[r2SCAN+rVV10] clean Ir(111), loss peak (mostly the antisymmetric C-H stretch of CH3 bonded to C) in the infrared difference spectrum (after less before, reacting groups only, field normal to the surface, 20 cm-1 line width) of the step ZnEt* → Zn* + Et* (earlier: ZnEt2 dissociates at its bond to Et), supercell cross-section 1.0 nm² (remark: such values missed their lab check in r2SCAN+rVV10; noisy force constants; the product may have lower forms): harmonic vibrational wavenumber ν̃ = 3045 cm⁻¹
[r2SCAN+rVV10] a free-standing (101) film of 8 cation layers cut from polar orthorhombic (Pca21) Hf0.5Zr0.5O2, polar axis c, Hf and Zr in alternate planes, at +1.5% biaxial strain, with 1 × (OH⁻ added on the positive face and H⁺ added on the negative face) per 38 Å² cell (remark: not checked against measurements): effective coordination number (ECN) in cation layer 1, counting from the positively polarised face = 5.6, effective coordination number (ECN) in cation layer 2, counting from the positively polarised face = 6.3, effective coordination number (ECN) in cation layer 3, counting from the positively polarised face = 6.8, effective coordination number (ECN) in cation layer 4, counting from the positively polarised face = 6.8, effective coordination number (ECN) in cation layer 5, counting from the positively polarised face = 6.8, effective coordination number (ECN) in cation layer 6, counting from the positively polarised face = 6.7